First-principles data

GGA-PBEsol predicts that the In_{Ag} defect in tetragonal YPtAg₂ in I4/mmm (1-in-18 replacement) has a density of states within about 0.4 eV of the Fermi level of 0.311 states/eV per atom.
HSE gives the O_{F} defect (3-fold site) in triclinic NiF₄ in P-1 (1-in-28 replacement) a computed gap between filled and empty levels of 2.879 eV, a net spin moment of the cell of 15 μB and a largest spin moment on one atom of 1.839 μB.